Calculations on a free-standing 0.87 nm thick (111) film of TiSi2 (Fddd) (with a the shortest axis and c the longest, 14 atomic layers, both faces Si-terminated and cut 0.28 Å above the next Si layer, with 4.4 N atoms/nm² adsorbed in an ordered layer on the top face) with r2SCAN (remark: not checked against measurements; for the clean film: partly reconstructed from the ideal cut) yield a [E(slab + n N) − E(slab) − (n/2) E(N₂)]/n without ZPE of -1.36 eV.